DFT results

r2SCAN predicts that Ni$_{4}$Bi$_{3}$AsP$_{4}$ (P1) (remark: doubtful: it includes the strain energy of another functional's geometry) has an alloy formation enthalpy from the Pca21 parent compounds NiAsP and NiBiP of 36.60 meV/atom.